Calculated properties

HSE06 predicts that an interstitial O atom close to the interface between SiO₂ and 4H-SiC(11̄00) (0.1 Å into the amorphous SiO2 from interface 2, bonded to 1 C + 2 Si at charge +2, bonded to 2 Si at charge -2) (remark: one site in one model; its rebonding leaves an atom further out short of a bond; its depth differs with its charge; this method missed its lab check) has a transition level above valence band of 4H-SiC (0/-2) of 2.79 eV, a transition level below conduction band of 4H-SiC (0/-2) of 0.34 eV, a transition level above valence band of amorphous SiO2 (0/-2) of 5.29 eV and a transition level below conduction band of amorphous SiO2 (0/-2) of 2.18 eV.